1. monoclinic HfO2 [P21/c, no. 14], substitutional Co impurity at the Hf site, net spin 3 μB at charge +2 and 2 μB at charge +1, in a metastable form at charge +1: DFT-r2SCAN (remark: the same atoms are lower as another defect; the spin is unsure; one charge would lose its carrier to a band; such values missed their lab check) effective phonon frequency ħΩ for charge state +2 in the +2/+1 configuration coordinate diagram 22 meV, lattice relaxation energy in charge state +1, starting from the relaxed structure of charge state +2 0.46 eV, Huang–Rhys factor in charge state +1, starting from the geometry of charge state +2 12, effective phonon frequency ħΩ for charge state +1 in the +2/+1 configuration coordinate diagram 21 meV, luminescence band width at 0 K for capture of an electron by the defect with charge +2 0.38 eV